Simulation summary

interstitial B in the amorphous film of an a-Ti0.50Si0.50/Si contact (site 1, 1 Ti and 6 Si neighbors, sample 17) by HSE06 + SOC => segregation energy relative to the bulk -0.3 eV, ΔΦ_Bn 0.204 eV
sample 15 of the contact of amorphous Ti0.50Si0.50 on silicon with Si replaced by P at plane 3, site 4 (4 Si neighbours) by HSE06 + SOC => segregation energy relative to the bulk -0.57 eV, ΔΦ_Bn -0.560 eV
sulfur dopant replacing germanium at film site 7, next to 4 Ti and 1 Ge atoms, in sample 2 of an amorphous Ti0.50Ge0.50 contact to germanium by r2SCAN (our DFT code, on VASP's structure) => segregation energy relative to the bulk -3.21 eV, ΔΦ_Bn -0.018 eV
P for Ge in plane 5 (site 3, with 2 Ge and 2 Si as neighbours) at a contact of amorphous Ti0.50(Si,Ge)0.50 on Si0.5Ge0.5, sample 22 by r2SCAN (VASP, unrelaxed) => segregation energy relative to the bulk -0.23 eV, ΔΦ_Bn -0.860 eV
sample 17 of the contact of amorphous Ti0.50Si0.50 on silicon with Si replaced by Sn at plane 3, site 1 (4 Si neighbours) by HSE06 + SOC => segregation energy relative to the bulk 0.25 eV, ΔΦ_Bn 0.025 eV
carbon dopant replacing silicon at film site 12, next to 8 Ti and 1 Si atoms, in sample 18 of an amorphous Ti0.50Si0.50 contact to silicon by HSE06 (VASP, unrelaxed) => segregation energy relative to the bulk 0.07 eV, ΔΦ_Bn -0.013 eV
sample 1 of the contact of amorphous Co0.50Si0.50 on silicon with Si replaced by As at plane 4, site 1 (4 Si neighbours) by HSE06 + SOC => segregation energy relative to the bulk -0.84 eV, ΔΦ_Bn -0.650 eV
Al_Ge at the a-Ti0.62(Si,Ge)0.38/Si0.5Ge0.5 contact (plane 4, site 4, 2 Ge + 2 Si neighbours, sample 2) by r2SCAN (our DFT code, on VASP's structure) => segregation energy relative to the bulk -0.28 eV, ΔΦ_Bn 0.532 eV
S dopant occupying Si site 1 in layer 1 of an amorphous Ti0.50(Si,Ge)0.50 contact to Si0.5Ge0.5 (2 Ge and 2 Si nearest neighbors, sample 11) by r2SCAN (VASP, relaxed, k points: 4) => segregation energy relative to the bulk -1.46 eV, ΔΦ_Bn -0.139 eV, V_doped − V_undoped -0.687 Å3
S-doped a-Ti0.50Si0.50/Si contact (wide-cell sample 7, dopant on Si site 5 in plane 3, with 4 Si neighbors) by HSE06 + SOC => segregation energy relative to the bulk -1.48 eV, ΔΦ_Bn -0.411 eV
arsenic dopant replacing silicon at film site 13, next to 6 Ti and 2 Si atoms, in sample 6 of an amorphous Ti0.50Si0.50 contact to silicon by r2SCAN (VASP, unrelaxed, k points: 2) => segregation energy relative to the bulk -0.69 eV, ΔΦ_Bn 0.001 eV
Ga-doped a-Ti0.50Si0.50/Si contact (wide sample 3, dopant on Si site 6 in plane 2, coordination: 2 Ti + 4 Si) by HSE06 + SOC => segregation energy relative to the bulk -1.33 eV, ΔΦ_Bn 0.069 eV
Sb for Si in plane 4 (site 1, with 1 Ge and 3 Si as neighbours) at a contact of amorphous Ni0.50(Si,Ge)0.50 on Si0.5Ge0.5, sample 4 by HSE06 + SOC => segregation energy relative to the bulk -0.75 eV, ΔΦ_Bn -0.780 eV
substitutional Ga on Ge site 3 (5 Ti, 1 Ge and 1 Si neighbors) in the amorphous Ti0.50(Si,Ge)0.50 contact film on Si0.5Ge0.5 (sample 13) by HSE06 + SOC => segregation energy relative to the bulk -0.65 eV, ΔΦ_Bn 0.045 eV
substitutional Sn on Si site 1 (3 Ti, 2 Ge and 1 Si neighbors) in plane 1 of the amorphous Ti0.62(Si,Ge)0.38/Si0.5Ge0.5 interface (sample 3) by HSE06 + SOC => segregation energy relative to the bulk -0.31 eV, ΔΦ_Bn -0.114 eV
B for Si in plane 2 (site 1, with 1 Ge and 3 Si as neighbours) at a contact of amorphous Ti0.50(Si,Ge)0.50 on Si0.5Ge0.5, sample 13 by r2SCAN (VASP, unrelaxed, k points: 4) => segregation energy relative to the bulk -0.09 eV, ΔΦ_Bn 0.230 eV